First-principles data

Within r2SCAN+rVV10, CaSnO3 (calcium stannate) (C2/m, no. 12) is found to have a crystal density of 5.070 g/cm3, a nearest-neighbor distance averaged over all atoms of 2.045 Å, a unit-cell edge length a of 12.86 Å, a b of 3.267 Å, a length of lattice vector c of 6.880 Å and a conventional unit cell angle β of 110.4 °. Experiment gives CaSnO3 (perovskite type, Pnma) a density of 5.572 g/cm³ (X-ray cell volume).
Within HSE06, BaAgO4 (P-1) is found to have a crystal density of 5.344 g/cm3, a nearest-neighbor distance averaged over all atoms of 1.839 Å, a unit-cell edge length a of 4.792 Å, a b of 6.172 Å, a length of lattice vector c of 6.654 Å and a mean Ag-site bond distance (CN = 4) of 2.006 Å.
Within r2SCAN+D3(BJ), ZrS2 (zirconium disulfide) (R-3m, no. 166) is found to have a crystal density of 3.695 g/cm3, a nearest-neighbor distance averaged over all atoms of 2.563 Å, a unit-cell edge length a of 3.675 Å, a length of lattice vector c of 17.90 Å and a mean Zr-site bond distance (CN = 6) of 2.563 Å. When ZrS2 (P-3m1) is measured, the density is 3.78 g/cm³.
Within HSE06, Ag2BaO2 (I4_1/amd, no. 141) is found to have a crystal density of 6.787 g/cm3, a nearest-neighbor distance averaged over all atoms of 2.173 Å, a unit-cell edge length a of 5.930 Å, a length of lattice vector c of 10.72 Å and an average distance between Ag and its 2 nearest neighbours of 2.074 Å.
Within PBEsol, Co8LuYb3 (P-4m2, no. 115) is found to have a crystal density of 11.32 g/cm3.
ordered BaHf0.5Zr0.5P2 (P2/m, no. 10) was studied in PBEsol, where its crystal density equals 5.856 g/cm3, its nearest-neighbor distance averaged over all atoms equals 2.775 Å, its unit-cell edge length a equals 6.778 Å, its b equals 3.904 Å, its length of lattice vector c equals 7.505 Å and its conventional unit cell angle β equals 107.4 °.
Within r²SCAN, AuCa2P (Fm-3m, no. 225) is found to have a crystal density of 5.637 g/cm3, a nearest-neighbor distance averaged over all atoms of 3.089 Å, a unit-cell edge length a of 7.134 Å and a mean P-site bond distance (CN = 8) of 3.089 Å.
Within r²SCAN, AlN3P3Sb5 (P3m1, no. 156) is found to have a crystal density of 4.266 g/cm3, a nearest-neighbor distance averaged over all atoms of 2.264 Å, a unit-cell edge length a of 3.812 Å, a length of lattice vector c of 23.83 Å and a Sb-site bond distance averaged over the first neighbor shell of 2.435 Å.
BPt2 (Fm-3m, no. 225) was studied in r²SCAN, where its crystal density equals 17.18 g/cm3, its nearest-neighbor distance averaged over all atoms equals 2.326 Å, its unit-cell edge length a equals 5.372 Å and its shortest interatomic distance involving Pt equals 2.326 Å.
Within r²SCAN, ordered AgSn0.5Ge0.5Cl3 (R3, no. 146) is found to have a crystal density of 3.545 g/cm3, a nearest-neighbor distance averaged over all atoms of 2.519 Å, a unit-cell edge length a of 7.195 Å, a length of lattice vector c of 19.43 Å and a mean Sn-site bond distance (CN = 6) of 2.990 Å.
Within r²SCAN, Ag3AuTi2 (P4mm, no. 99) is found to have a crystal density of 10.08 g/cm3, a nearest-neighbor distance averaged over all atoms of 2.793 Å, a unit-cell edge length a of 3.409 Å, a length of lattice vector c of 8.734 Å and a mean Ti-site bond distance (CN = 10) of 2.834 Å.
Co5IrNi2Si4 (I-42m, no. 121) was studied in r²SCAN, where its crystal density equals 8.045 g/cm3, its nearest-neighbor distance averaged over all atoms equals 2.267 Å, its unit-cell edge length a equals 5.288 Å, its length of lattice vector c equals 10.58 Å, its average distance between Ir and its 4 nearest neighbours equals 2.331 Å and its average distance between Co and its 4 nearest neighbours equals 2.283 Å.
Within PBEsol, SbInSe3 (P21/m) is found to have a crystal density of 5.899 g/cm3, a nearest-neighbor distance averaged over all atoms of 2.728 Å, a unit-cell edge length a of 6.830 Å, a b of 3.987 Å, a length of lattice vector c of 9.789 Å and a Se-site bond distance averaged over the first neighbor shell of 2.817 Å. As measured, SbInSe3 (α, orthorhombic) has a density of 6.16 g/cm³.
Co2FeIr6Zr3 (C2/m, no. 12) was studied in PBEsol (remark: not the ground state), where its crystal density equals 15.31 g/cm3, its nearest-neighbor distance averaged over all atoms equals 2.712 Å, its unit-cell edge length a equals 9.425 Å, its b equals 5.498 Å, its length of lattice vector c equals 6.700 Å and its conventional unit cell angle β equals 90.94 °.
B4TiY (Pmma, no. 51) (2 + 2 superlattice) was studied in r²SCAN, where its crystal density equals 4.803 g/cm3, its nearest-neighbor distance averaged over all atoms equals 2.019 Å, its unit-cell edge length a equals 3.148 Å, its b equals 3.560 Å, its length of lattice vector c equals 11.11 Å and its average distance between Y and its 12 nearest neighbours equals 2.601 Å.
Within PBEsol, Au3BiSe4 (C2/m) is found to have a crystal density of 10.29 g/cm3, a nearest-neighbor distance averaged over all atoms of 2.615 Å, a unit-cell edge length a of 10.84 Å, a b of 7.840 Å, a length of lattice vector c of 4.241 Å and a conventional unit cell angle β of 91.16 °.